First-principles data

With GGA-PBEsol, we obtain for MnCo$_{5}$Ga$_{4}$ (space group P4/mmm, No. 123) a lattice constant a of 2.844 Å, a lattice constant c of 14.11 Å, a density of 9.151 g/cm³, a mean distance to the nearest neighbour of 2.448 Å and a shortest distance between two atoms of 2.438 Å.
Calculations on VW$_{3}$Pd$_{2}$ (space group P4mm, No. 99) with PET-OMat-S (machine-learned potential) yield a shear modulus (Hill average) of 53.20 GPa, a Young's modulus (Hill average) of 148.0 GPa, an energy of mixing from V2Pd and W2Pd in the P4/nmm structure of 21.90 meV/atom, a Poisson's ratio (Hill average) of 0.391, a longitudinal speed of sound in a polycrystal of 4.508 km/s and a transverse speed of sound in a polycrystal of 1.904 km/s.
Calculations on the (010) surface of Mn2Rh3Si (space group Cmmm) (18.9 Å film) with MACE-MPA-0 (machine-learned potential) yield a surface energy of 1.86 J/m².
Calculations on the $\mathrm{As_{S}}$ defect (site 6 of 6) in TaSn$_{4}$S$_{6}$Se$_{4}$ (space group P3m1, No. 156) (site fraction 1/18) with r²SCAN yield a density of states within about 0.4 eV of the Fermi level of 0.271 states/eV per atom.
With GGA-PBEsol, we obtain for the $\mathrm{Zn_{In}}$ defect (site 1 of 8) in In$_{8}$P$_{2}$As$_{3}$Sb$_{3}$ (space group Cm, No. 8) (site fraction 1/24) a theoretical gap between filled and empty levels of 0.000 eV.
With GGA-PBEsol, we obtain for Pd$_{5}$Ni$_{3}$ (space group P4/mmm, No. 123) a lattice constant a of 2.694 Å and a lattice constant c of 14.46 Å.
Calculations on Pd$_{6}$InSb (space group P4/mmm, No. 123) with HSE06 yield a density of states within about 0.4 eV of the Fermi level of 0.234 states/eV per atom.
With HSE06, we obtain for Hf2Zr2O (space group P4/mmm) a density of states within about 0.4 eV of the Fermi level of 0.544 states/eV per atom.
Calculations on TlI$_{3}$(001) surface (space group Pnma, No. 62) (14.4 Å slab) with HSE12 yield a theoretical smallest direct gap of 3.003 eV.
With GGA-PBEsol, we obtain for the $\mathrm{Li_{Si}}$ defect in Nb$_{3}$Si$_{2}$ (space group P4/mbm, No. 127) (6.25% Li-doped) a density of states within about 0.4 eV of the Fermi level of 0.544 states/eV per atom.
With PBEsol+DMFT, we obtain for CaTi$_{2}$N$_{3}$(010) surface (space group Immm, No. 71) (4.1 Å slab) a theoretical band gap of 0.00 eV.
With GGA-PBEsol, we obtain for Ti$_{3}$WCo$_{2}$ (space group P4/mmm, No. 123) a density of states within about 0.4 eV of the Fermi level of 0.940 states/eV per atom.
With GGA-PBEsol, we obtain for Zr$_{6}$MnSn$_{2}$ (space group P$\bar{6}$2m, No. 189) an elastic constant C33 of 135.6 GPa, an elastic constant C44 of 59.86 GPa, a Poisson's ratio (Hill average) of 0.334, a longitudinal speed of sound in a polycrystal of 4.800 km/s, a transverse speed of sound in a polycrystal of 2.399 km/s and an elastic Debye temperature of 291.5 K.
With vdW-DF-cx, we obtain for a neutral O interstitial in Sr3Ni3Ga4 (space group R3m) (30-atom cell, from the pure elements) (remark: doubtful: it includes the strain energy of another functional's geometry) a formation energy of -3.85 eV.
With r²SCAN, we obtain for the $\mathrm{Sc_{Ti}}$ defect in MoSi2-type Ti$_{2}$Pd (space group I4/mmm, No. 139) (site fraction 1/18) a substitution energy of 0.14 eV.
With r²SCAN, we obtain for W$_{2}$RuCuAl$_{4}$ (space group Pmm2, No. 25) a lattice constant a of 2.937 Å, a lattice constant b of 4.345 Å and a lattice constant c of 8.920 Å.
Calculations on a neutral Hg vacancy (site 2 of 2) in Hg3ZrSe2Cl6 (space group P21/c) (24-atom cell) with LDA yield a net spin moment of the cell of 2 μB and a largest spin moment on one atom of 0.447 μB.
With HISS, we obtain for the (100) surface of MgHg2Zn2Se5 (space group I-4m2) (8.3 Å film) (remark: doubtful: it includes the strain energy of another functional's geometry) a surface energy of 0.32 J/m².
With r2SCAN+SOC, we obtain for CaLaS$_{2}$(110) surface (space group P4/mmm, No. 123) (11.5 Å slab) a density of states within about 0.2 eV of the Fermi level of 0.351 states/eV per atom.
With GGA-PBEsol, we obtain for C substituting for N (next to 3 Mo and 3 Ru) in Mo2CrRuN4 (space group P-3m1) (1 in 16) a substitution energy of 0.17 eV.
With TASK, we obtain for Te$_{2}$Se (space group P6$_{3}$mc, No. 186) a mean electron effective mass of 0.16 electron masses.
With PET-OMat-S (machine-learned potential), we obtain for CoPt$_{2}$Pd (space group R$\bar{3}$m, No. 166) a bulk modulus of 198 GPa.
Calculations on Ni$_{8}$Al(001) surface (space group I4/mmm, No. 139) (7.0 Å slab) with HSE06 (remark: doubtful: the cells may be in different spin or electronic states, so their differences needn't come from the stated change) yield a net magnetic moment of 0.65 μB per atom.
With r2SCAN+SOC, we obtain for the $\mathrm{O_{B}}$ defect in W$_{2}$B (space group I4/mcm, No. 140) (25% O-doped) a density of states within about 0.4 eV of the Fermi level of 0.477 states/eV per atom.
Calculations on a neutral Si vacancy (site 5 of 5) in Si4C (space group Imm2) (30-atom cell) with LDA yield a density of states within about 0.4 eV of the Fermi level of 0.171 states/eV per atom.
Calculations on Li2ZnGeO4 (space group Pmn21) with r²SCAN yield a lattice constant a of 6.229 Å, a lattice constant b of 5.465 Å and a lattice constant c of 5.025 Å.
With r²SCAN, we obtain for Mg substituting for Mn in Cs2MnF5 (space group P4/mmm) (1 in 4) (remark: not the ground state; doubtful) a theoretical widest gap near the Fermi level of 1.076 eV.
Calculations on a neutral At vacancy (2-fold site) in HfAt4 (space group P-1) (30-atom cell, Hf-rich) with rVV10 yield a formation energy of 1.74 eV.
With AM05, we obtain for Rb$_{2}$TiBr$_{4}$I$_{2}$(010) surface (space group C2/m, No. 12) (7.5 Å slab) (remark: doubtful: it includes the strain energy of another functional's geometry) a surface energy of 0.07 J/m².
With mBJ, we obtain for the $\mathrm{N_{O}}$ defect in La$_{3}$SeO$_{3}$ (space group R$\bar{3}$, No. 148) (16.7% N-doped) a net spin moment of the cell of 1 μB and a largest spin moment on one atom of 0.011 μB.
Calculations on LaHS$_{2}$(110) surface (space group P2$_{1}$/m, No. 11) (10.1 Å slab) with SevenNet-l3i5 (machine-learned potential) yield a surface energy of 0.61 J/m².
With r²SCAN, we obtain for Sc$_{6}$P$_{2}$As$_{3}$Sb (space group C2/m, No. 12) a density of states within about 0.4 eV of the Fermi level of 0.127 states/eV per atom, a shear modulus (Hill average) of 57.17 GPa, a Young's modulus (Hill average) of 141.4 GPa, a Poisson's ratio (Hill average) of 0.237, a longitudinal speed of sound in a polycrystal of 6.055 km/s and a transverse speed of sound in a polycrystal of 3.554 km/s.